First-principles data

- zirconium titanate (010) surface (space group P2_1/m), 5.8 Å thick: r2SCAN mean distance to the nearest neighbour 1.860 Å, distance between the film's outermost nuclei 5.132 Å, shortest distance between two atoms 1.801 Å
- β-Ge3N4 (space group P63/m), (0001) surface, 7.7 Å film: PBEsol mean distance to the nearest neighbour 1.798 Å, distance between the film's outermost nuclei 6.847 Å, shortest distance between two atoms 1.727 Å